Calculated properties

Task: estimate the r²SCAN result for SrPtTe [P2<sub>1</sub>3, cubic].
Answer: formation enthalpy -1.09 eV/atom

Task: estimate the r2SCAN+D4 result for SbTe<sub>2</sub> [C2/m, monoclinic].
Answer: bulk modulus B 21 GPa

Q: What does the study of a defect (r2SCAN+rVV10, against HSE06's band edges) give for an interstitial H atom in chalcopyrite CuBS<sub>2</sub>?
A: The defect formation energy E<sub>f</sub> (E<sub>F</sub> at midgap, most favorable chemical potentials) is 2.13 eV and the formation energy of H_i⁺ at the VBM is 1.23 eV.

Task: estimate the r²SCAN result for TaW2MoTcO15 [P-1].
Answer: rigidity modulus 30 GPa and tensile modulus 71 GPa